First-principles data

## Fe₂Mg₃O₅ (P1̄)
r2SCAN+U results
Vzz(Fe): 18.1 ×10²¹ V/m²
asymmetry parameter η of the Fe EFG tensor: 0.24

## Cd(H₂PO₃)₂·H₂O (P1̄)
r2SCAN+rVV10 results
Vzz(Cd): 4.22 ×10²¹ V/m²
asymmetry parameter η of the Cd EFG tensor: 0.13

## TiTlCsI₆ (P312)
r2SCAN+rVV10 results
Vzz(Ti): -0.34 ×10²¹ V/m²
asymmetry parameter η of the Ti EFG tensor: 0.00
magnitude of CQ(Ti): 2.00 MHz
position of the highest-frequency peak in the titanium NQR spectrum: 0.429 MHz
Vzz(I): 28.7 ×10²¹ V/m²
asymmetry parameter η of the I EFG tensor: 0.39

## SnSc₄Ge₂ (I4̄2d)
r2SCAN results
Vzz(Sc): -0.91 ×10²¹ V/m²
asymmetry parameter η of the Sc EFG tensor: 0.60
magnitude of CQ(Sc): 4.82 MHz
position of the highest-frequency peak in the scandium NQR spectrum: 0.994 MHz
Vzz(Sn): 5.88 ×10²¹ V/m²
asymmetry parameter η of the Sn EFG tensor: 0.00

## C₁₅H₁₆INO₃ (P2₁)
r2SCAN+rVV10 results
Vzz(N): -8.16 ×10²¹ V/m²
asymmetry parameter η of the N EFG tensor: 0.05
magnitude of CQ(N): 4.03 MHz
position of the highest-frequency peak in the nitrogen NQR spectrum: 3.08 MHz
Vzz(I): 111 ×10²¹ V/m²
asymmetry parameter η of the I EFG tensor: 0.09

## PdNa₆P₂ (R3̄m)
r2SCAN results
Vzz(P): 0.80 ×10²¹ V/m²
asymmetry parameter η of the P EFG tensor: 0.00

## CoS (P63/m)
r2SCAN results
Vzz(Co): -3.42 ×10²¹ V/m²
asymmetry parameter η of the Co EFG tensor: 0.19
magnitude of CQ(Co): 34.8 MHz
position of the highest-frequency peak in the cobalt NQR spectrum: 7.42 MHz
Vzz(S): -4.11 ×10²¹ V/m²
asymmetry parameter η of the S EFG tensor: 0.42

## Sr4NF5 (Immm)
r2SCAN results
Vzz(N): 1.66 ×10²¹ V/m²
asymmetry parameter η of the N EFG tensor: 0.32
magnitude of CQ(N): 0.821 MHz
position of the highest-frequency peak in the nitrogen NQR spectrum: 0.681 MHz

## CuBa₂TeS₅ (Cmc2₁)
r2SCAN+rVV10 results
Vzz(Cu): 3.89 ×10²¹ V/m²
asymmetry parameter η of the Cu EFG tensor: 0.01
magnitude of CQ(Cu): 20.7 MHz
position of the highest-frequency peak in the copper NQR spectrum: 10.3 MHz
Vzz(Te): -14.6 ×10²¹ V/m²
asymmetry parameter η of the Te EFG tensor: 0.80

## RuPrBa₂O₆ (Fm3̄m)
r2SCAN results
Vzz(Ba): 0.161 ×10²¹ V/m²
asymmetry parameter η of the Ba EFG tensor: 0.00
magnitude of CQ(Ba): 0.918 MHz
position of the highest-frequency peak in the barium NQR spectrum: 0.459 MHz
Vzz(Ru): 0.029 ×10²¹ V/m²
asymmetry parameter η of the Ru EFG tensor: 0.00

## K₂U₃O₂₀I₄ (P1̄)
r2SCAN results
Vzz(K): 0.73 ×10²¹ V/m²
asymmetry parameter η of the K EFG tensor: 0.62
magnitude of CQ(K): 1.07 MHz
position of the highest-frequency peak in the potassium NQR spectrum: 0.565 MHz

## Zn₂NbTi (P4/mmm)
r2SCAN results
Vzz(Ti): 4.47 ×10²¹ V/m²
asymmetry parameter η of the Ti EFG tensor: 0.06
magnitude of CQ(Ti): 26.7 MHz
position of the highest-frequency peak in the titanium NQR spectrum: 5.71 MHz
Vzz(Nb): 4.12 ×10²¹ V/m²
asymmetry parameter η of the Nb EFG tensor: 0.16